Simulation summary

substitutional gold on an tantalum site in a-Cu₅₀Ta₅₀, site average
functional: r2SCAN
remark: this method missed its lab check; a learned potential made the glass; only 2 sites gave a value; sites were chosen for an easy hop of the host's atom
vacancy-assisted diffusion activation energy measured from the Ta self-diffusion value (difference of migration barriers, less the binding to the vacancy): 0.06 eV

B20-CoSi(001)/O (7.8 nm⁻²)/B20-CoSi(001) structure, written bottom/top, parallel close-packed rows
functional: PBEsol + Landauer transport
remark: the same calculation in r2SCAN missed its lab check on sharp joins of pure metals; an idealized interface; sensitive to the cell, as the crystal has few channels; its magnetic state is unsure; a lower structure may exist
resistance-area product: 30.9 fΩ m²
average reflection probability R: 69.8 %
Landauer conductance per unit area: 0.02260 ×10¹⁵ S/m²

Ru(0001) surface with a 1/4 ML p(2×2) oxygen adlayer in hcp hollow sites, C atom (in C2H6N; bonded to 3 H and N; one of 2 alike) of reacted Sn(NMe2)4 (split into C6H18N3Sn (on Ru) and C2H6N (on Ru)), adsorbed at a surface density of 0.99 × 10¹⁴ per cm²
functional: PBEsol ΔSCF on r²SCAN+rVV10 geometries
remark: its lab check passed, but had no case like this; other products may be lower
BE(C 1s) relative to the Fermi edge with single-line experimental calibration: 284.76 eV

OH-terminated amorphous Al₂O₃ (7.2 OH nm⁻²), surface Al atom (bonded to 5 O, and to N of the adsorbate; 1.9 Å below the adsorbate-free surface's top heavy atom) beside intact adsorbed tBuNH2, adsorbed at a surface density of 0.90 × 10¹⁴ per cm²
functional: PBEsol ΔSCF on r²SCAN+rVV10 geometries
remark: one small patch, and a learned potential made the glass; the surface is metastable, as it has a lower form; its calibration, in a metal, may not carry over
Al 2p3/2 BE (vs. E_vac of the adsorbate-free surface, one-point calibration to experiment): 79.53 eV